formula & system & method & remark & electric quadrupole coupling constant C_Q of the O-17 nucleus [MHz] & asymmetry parameter η of the electric field gradient tensor \\
\hline
low-density amorphous InGaZnO4 (5.24 g/cm³) & O atom (bonded to 1 In, 1 Ga and 1 Zn; 3.76 Å from the defect) at an O vacancy (charge 0; the missing O was bonded to 2 In and 2 Zn; nearest metals In at 1.5 Å, Zn at 2.3 Å, In at 2.3 Å, Zn at 3.3 Å and Ga at 3.4 Å) & DFT (r2SCAN) & such values missed their lab check; a learned potential made the glass & 4.72 & 0.46 \\